Simulation summary

Within HSE06 on r²SCAN geometries, a Ga atom (bonded to 4 O; 3.33 Å from the defect) at an O vacancy (charge 0; the missing O was bonded to 1 In, 1 Ga and 1 Zn; nearest metals Ga at 1.5 Å, In at 1.9 Å, Zn at 2.2 Å, Ga at 3.3 Å and Ga at 3.4 Å) in low-density amorphous structure of InGaZnO4 at 4.75 grams per cubic centimetre (remark: such values missed their lab check; a learned potential made the glass) is found to have a ⁷¹Ga quadrupole coupling constant (C_Q) of 15.3 MHz.